RbIBr$_{2}$ (rubidium dibromoiodide) (P6$_{3}$/mmc, No. 194) by DFT-LDA -> E$_{form}$ -1.34 eV per atom
ordered Si$_{0.5}$Ge$_{0.5}$ (P-3m1, No. 164) by GFN1-xTB (tight binding) -> volume per atom 23.1 Å³ per atom
Ag$_{3}$Pt$_{4}$Zn (I4/mmm, No. 139) by r²SCAN (remark: without LO-TO splitting) -> highest Γ-point phonon frequency 201 cm⁻¹
Au$_{2}$CdGeSe$_{2}$S$_{2}$ (P1, No. 1) by r²SCAN (remark: without LO-TO splitting) -> highest Γ-point phonon frequency 404 cm⁻¹
ScHfRuCo (F-43m, No. 216) by HSE (remark: without LO-TO splitting) -> highest Γ-point phonon frequency 263 cm⁻¹
Cs$_{2}$GeCl$_{5}$Br (I4mm, No. 107), uniaxially strained by +1.6% along [110], zero transverse strain by HISS (remark: without LO-TO splitting) -> highest Γ-point phonon frequency 320 cm⁻¹
MgGa2Si2 (I4/mmm) by GGA-PBEsol -> theoretical energy band gap 0.00 eV
YAgSe$_{2}$ (Pmm2, No. 25) by SevenNet-l3i5 (machine-learned potential) -> volume per atom 24.0 Å³ per atom
MgPb$_{3}$SnSe$_{5}$ (R3m, No. 160) by r²SCAN -> hole eff. mass (directional harmonic avg.) 0.150 m₀
Cs2CdGeS4 (I-4) by SCAN+rVV10 -> hole eff. mass (directional harmonic avg.) 1.748 m₀
ordered AlP$_{0.875}$As$_{0.125}$ (R3m, No. 160) by PET-OMAD-S (machine-learned potential) -> E$_{form}$ -0.55 eV per atom
TlVF6 (R-3m) by HSE -> E$_{form}$ -2.67 eV per atom
Y$_{4}$Se$_{3}$O$_{4}$ (Amm2, No. 38) by PBEsol0 (remark: doubtful: the k-mesh, or the interpolation on it, may be too coarse) -> theoretical minimum vertical band gap 2.777 eV
ordered Ge$_{0.25}$Sn$_{0.75}$ (I-42d, No. 122) by DFT-LDA -> mean density of states in a window of roughly ±0.2 eV centred on E$_{F}$ 0.023 states/eV per atom
SrPb$_{2}$Bi (P4/mmm, No. 123), +0.8% (110) biaxial strain by DFT-LDA (remark: doubtful) -> mean density of states in a window of roughly ±0.2 eV centred on E$_{F}$ 0.559 states/eV per atom
CoCuTi$_{2}$ (Imm2, No. 44), keeping the CoCuAl$_{2}$ lattice by r²SCAN -> mean density of states in a window of roughly ±0.2 eV centred on E$_{F}$ 0.913 states/eV per atom, average v$_{F}$ 2.608 10⁵ m/s
ordered In$_{2.5}$Ga$_{0.5}$S$_{4}$ (I-4, No. 82) by r²SCAN -> lowest zone-center optical phonon frequency (negative if imaginary) 25.35 cm⁻¹
Ti$_{3}$NbN$_{4}$ (Pmm2, No. 25) by GGA-PBEsol -> lowest zone-center optical phonon frequency (negative if imaginary) 204.7 cm⁻¹
PdNiGa (P4/nmm) by PET-OMat-S (machine-learned potential) -> lowest zone-center optical phonon frequency (negative if imaginary) 76.25 cm⁻¹
LuNi$_{4}$Ge (F-43m, No. 216), keeping the LuNi$_{4}$Sn lattice by optB88-vdW -> mean density of states in a window of roughly ±0.2 eV centred on E$_{F}$ 0.931 states/eV per atom
Ag$_{4}$Au$_{2}$In (Cm, No. 8) by GGA-PBEsol -> E$_{form}$ -0.09 eV per atom
Li2HgBr2I2 (P1) by PET-OMat-S (machine-learned potential) -> E$_{form}$ -1.08 eV per atom
Lu$_{4}$Cu$_{4}$O$_{4}$SSe$_{3}$ (P4mm, No. 99) by optB86b-vdW -> theoretical minimum vertical band gap 1.252 eV
Cu5Ag (F-43m) by GGA-PBEsol -> electron-phonon resistivity at 300 K 5.4 μΩ-cm
ordered Cs$_{1.5}$K$_{0.5}$AgP (Pm, No. 6) by GGA-PBEsol -> E$_{form}$ -0.32 eV per atom
ordered BeSiP$_{1.5}$Sb$_{0.5}$ (C2, No. 5) by LAK -> hole eff. mass (directional harmonic avg.) 0.297 m₀
CsNa2BiBr6 (R3), +2.4% biaxial strain in the (0001) plane, other dimensions held by WC -> energy difference ΔE with respect to the unstrained lattice 3.485 meV/atom, mean biaxial stress (tension positive) 0.612 GPa
Br2Cs2FHRb2 (P2/m, #10) by GGA-PBEsol -> volume per atom 34.2 Å³ per atom
Cs$_{2}$SrMnBr$_{6}$ (Fm-3m, No. 225) by MS0 -> E$_{form}$ -1.88 eV per atom
TiOs$_{2}$Ge (Fm-3m, No. 225) by HISS -> volume per atom 13.8 Å³ per atom
CuZnHgBSe$_{4}$ (I-4, No. 82) by r²SCAN (remark: without LO-TO splitting) -> highest Γ-point phonon frequency 561 cm⁻¹
MgLaNi$_{2}$Ga$_{2}$ (P-3m1, No. 164) by r²SCAN -> E$_{form}$ -0.50 eV per atom